DFT results

With r2SCAN on HSE06 geometries, we obtain for the La_Hf-Ta_Hf complex in HZO (Pc) (polar orthorhombic phase, Hf and Zr in alternate (001) planes, charge -1, spin 1/2, about C1 symmetry, nucleus: O with 1 Ta at 2.14 Å, 2 Zr at 2.15 to 2.26 Å and 1 Hf at 2.26 Å, 2.14 Å from the atom with the most spin) (remark: in a test radical the isotropic part was over 25% off the all-electron value) a ¹⁷O isotropic hyperfine coupling constant of -2.25 MHz and a uniaxial hyperfine constant b of the oxygen-17 nucleus (A∥ = a + 2b) of -3.67 MHz.